First-principles data

Task: estimate the RPBE at r²SCAN's lattice result for N on O's site next to Zr on Si's site in α-quartz SiO2 (space group P3221) (charge +2, C1 symmetry, local vibrational mode: the only one, mainly a stretch of O-N) (remark: its lab check passed, but had no case like this; may lie within the host's longitudinal optical band).
Answer: harm. freq. 1231 1/cm

Q: What does DD-r²SCAN give for a nearest-neighbor Cl_O–N_O pair in monoclinic zirconium oxide (space group P2_1/c, no. 14) (ground-state structure at each charge state q) (remark: not checked against measurements)?
A: The relaxation volume ΔV_rel of the -1 charge state, Fermi energy at the valence band edge is 6.5 Å³ and the relaxation volume for q = -1, EF at the CBM is 6.2 Å³.

Q: What does r²SCAN+rVV10 give for P21/c HfO2 with 6.25% of the cations replaced by Si (lattice-matched to the polar phase's (111) plane under +1% biaxial strain, own minimum-energy orientation, cation disorder from a single Hf30Si2O64 SQS) (remark: the monoclinic phase is strongly distorted)?
A: The average effective coordination number of Si is 4.0, the d_mean(Si), bond length is 1.666 angstrom, the average effective coordination number of Hf is 6.1, the d_mean(Hf), bond length is 2.109 angstrom, the average effective coordination number of O is 2.8 and the d_mean(O), bond length is 2.055 angstrom.

Task: estimate the ωB97X-D3(BJ) result for gaseous SnFI⁺ (doublet, cation of: fluoroiodotin).
Answer: net Hirshfeld charge on the Sn atom 0.85 e, net Hirshfeld charge on the F atom -0.26 e, net Hirshfeld charge on the I atom 0.41 e, integrated spin density on the Sn atom (Hirshfeld partitioning) 0.01, integrated spin density on the F atom (Hirshfeld partitioning) 0.03 and integrated spin density on the I atom (Hirshfeld partitioning) 0.96